crystal; symmetry; case; method; remark; result
HfZrN2; Pm; B substituting for N (site 1 of 6), 1 in 12; DFT-PBEsol; -; DOS near E_F (about ±0.4 eV) 0.294 states/eV per atom
Mg₅Au intermetallic; #155; platinum substitutional on gold, 1/4 substitution; WC; doubtful; DOS near E_F (about ±0.4 eV) 0.348 states/eV per atom
RhAsSe₃; #12; -; rev-vdW-DF2; -; DOS near E_F (about ±0.4 eV) 0.175 states/eV per atom
hexagonal tantalum diboride; -; -; PW91; -; DOS near E_F (about ±0.4 eV) 0.329 states/eV per atom
NaScHgCd intermetallic; #99; neutral antisite scandium on the cadmium sublattice, calculated in a cell of 32 atoms; DFT-PBEsol; -; DOS near E_F (about ±0.4 eV) 0.753 states/eV per atom
L10-ordered MnGa; -; with +1.5% equibiaxial strain applied parallel to (001); DFT-PBE; -; "DOS near E_F (about ±0.4 eV) 0.519 states/eV per atom; spin polarization around the Fermi energy -33.97 %; highest spin moment of any atom 2.460 Bohr magnetons"
Cu3Zr2Zn; P-3m1; -; DFT (LDA); -; DOS near E_F (about ±0.4 eV) 0.641 states/eV per atom
Co₃NiSi₂ (cobalt nickel silicide); #11; -; revPBE; -; DOS near E_F (about ±0.4 eV) 0.860 states/eV per atom
InAlB₂P₄; #160; neutral aluminum vacancy, calculated in a cell of 32 atoms; DFT (LDA); -; DOS near E_F (about ±0.4 eV) 0.204 states/eV per atom
Si₅Ge₃Sn₂; #160; -; DFT-PBEsol; -; DOS near E_F (about ±0.4 eV) 0.080 states/eV per atom
Au₂Hg₆SO₃; #25; -; PBE+D3(BJ); -; DOS near E_F (about ±0.4 eV) 0.353 states/eV per atom
NbMoC₂ (niobium molybdenum carbide); #164; tantalum substitutional on niobium, 25% Ta-doped; DFT-PBEsol; -; DOS near E_F (about ±0.4 eV) 0.592 states/eV per atom
alpha-zirconium monosilicide; #62; -; DFT-r2SCAN; -; DOS near E_F (about ±0.4 eV) 0.279 states/eV per atom
hcp Hf; P63/mmc; -; SCAN; -; DOS near E_F (about ±0.4 eV) 0.800 states/eV per atom
AgAu; R-3m; Cd substituting for Ag, 1 in 16; optB88-vdW; -; DOS near E_F (about ±0.4 eV) 0.267 states/eV per atom
TaWS₄ (tantalum tungsten sulfide); #1; -; optB88-vdW; -; DOS near E_F (about ±0.4 eV) 0.397 states/eV per atom
Ge3Si3C2; P3m1; Sn substituting for Ge (next to 1 Ge and 3 Si), 1 in 12; GFN1-xTB (tight binding); -; DOS near E_F (about ±0.4 eV) 0.234 states/eV per atom
MnCoFe₄O₈ (manganese cobalt iron oxide); #216; -; DFT-r2SCAN; -; "DOS near E_F (about ±0.4 eV) 0.503 states/eV per atom; spin polarization around the Fermi energy -97.34 %; highest spin moment of any atom 4.234 Bohr magnetons"
InGaBi₂ intermetallic; #115; zinc substitutional on gallium, 25% Zn-doped; DFT-PBEsol; -; DOS near E_F (about ±0.4 eV) 0.378 states/eV per atom
pyrite-type palladium diarsenide; -; neutral antisite palladium on the arsenic sublattice, calculated in a cell of 24 atoms; DFT (LDA); -; DOS near E_F (about ±0.4 eV) 0.283 states/eV per atom
MoSiC2; P63mc; neutral Si vacancy, 32-atom cell; DFT-PBE; doubtful: the average over energy may be far from the value at the Fermi level itself, and can even change the other way; DOS near E_F (about ±0.4 eV) 0.412 states/eV per atom
Fe₂NiC (iron nickel carbide); #9; -; DFT-PBE; -; "DOS near E_F (about ±0.4 eV) 0.910 states/eV per atom; spin polarization around the Fermi energy -40.23 %; highest spin moment of any atom 1.720 Bohr magnetons"
Al₄PBi₂Sb; #156; neutral antimony vacancy, calculated in a cell of 32 atoms; SCAN; -; DOS near E_F (about ±0.4 eV) 0.216 states/eV per atom
Si3C2Ge; I-4m2; Bi substituting for Si (next to 4 C), 1 in 15; DFT-r2SCAN; -; DOS near E_F (about ±0.4 eV) 0.222 states/eV per atom